- Ti at the Σ17 (530)[001] symmetric tilt boundary in bcc Mo, segregation site: most compressed Mo, boundary area per solute atom = 0.87 nm²: r²SCAN (remark: this method missed its lab check) segregation energy ΔE_seg from a bulk Mo substitutional site (negative if bound) 0.25 eV